Computed values

Formula, Space group, System, Functional, Remark, Result
HgPd3Te4, P-3m1, (0001) surface, r²SCAN+rVV10, -, surface energy 0.35 J m-2
Au3Mn2Si, "P2_1/m, No. 11", -, r²SCAN, -, cell volume per atom 17.2 Å³ per atom
IrS4Sn, "Pnma, No. 62", -, r²SCAN+rVV10, -, net spin moment 0.00 μ_B/atom
Na2HgO2, I4/mmm, -, HSE, -, calculated electronic band gap 2.95 eV
Cu2Ga2Mn4N, "I4/mmm, No. 139", -, r²SCAN, -, cell volume per atom 12.9 Å³ per atom
Ni2Pd6Te, "C2/m, No. 12", -, GGA-PBEsol, the magnetic order is undecided, maximum local magnetic moment 0.81 μ_B; magnetization 0.21 T; absolute DOS spin polarization at EF 57 %; ferromagnetic stabilization energy relative to the lowest competing magnetic order 2 meV per magnetic atom
ordered Hf0.5Zr1.5C, "R3m, No. 160", -, r²SCAN, -, density 7.71 g/cm³; E_hull (compound itself excluded from the hull) 32 meV atom⁻¹; cohesive energy (E_coh) 7.16 eV/atom; total density of states (TDOS) at EF 0.55 per eV per atom
CrVF8, P-1, -, r²SCAN+U, -, maximum local magnetic moment 2.38 μ_B; magnetization 0.00 T; ferromagnetic stabilization energy relative to the lowest competing magnetic order -6 meV per magnetic atom
As4Ca4Hf, "Cmc2_1, No. 36", -, r²SCAN, -, heat of formation -1.31 eV/atom
ordered Sn0.5Ge0.5(11-1) slab, "P2_1/m, No. 11", -, r²SCAN, -, surface energy 0.77 J m-2
LaPtSb, "P6_3/mmc, No. 194", type: half-Heusler, the RPA on a second structure type (on r²SCAN's orbitals), -, relative energy ΔE of the half-Heusler structure (RPA) 35 meV atom⁻¹; absolute value of the energy difference ΔE with respect to the half-Heusler (C1_b) polymorph in the random-phase approximation 35 meV atom⁻¹
Cd2Mg10Sn7Sr2, "I4mm, No. 107", "temperature: melting, phases: both", "ab initio molecular dynamics (r²SCAN, at a learned potential's melting point)", -, volume of the solid at the calculated melting point from ab initio molecular dynamics 28.35 Å³ per atom
In2Sb4SnZn, "P4/mmm, No. 123", -, r²SCAN+rVV10, -, net spin moment 0.00 μ_B/atom
Cu2GaGe, "P-3m1, No. 164", -, r²SCAN, -, heat of formation -0.03 eV/atom
Ge2Sb2Te5, "R-3m, No. 166", start: HSE06, G0W0@HSE06 with spin-orbit coupling, -, "energy margin of the topological classification (G0W0) 0.58 eV; E_inv (G0W0, negative for inverted bands) -0.58 eV; lasting inversion energy E_inv at the G_0W_0 level -0.58 eV"
TiNb2O5, R-3, -, r²SCAN+U, -, heat of formation -2.91 eV/atom